Simulation summary

* O vacancy with added S near the amorphous SiO2/amorphous InGaZnO4 interface (model 2), d_int = 6.6 Å (in a-InGaZnO4, from interface #1): DFT-HSE06 (remark: one site in one model) net magnetic moment (spin only) in charge state +1 1 μ_B, nearest-neighbour distance of the S atom (S–Ga), q = +1 2.3 Å, partial charge of the sulfur atom from intrinsic atomic orbitals, charge state +1 -0.13 e, Hirshfeld spin moment of the O atom carrying the most spin, charge state +1 0.43 μ_B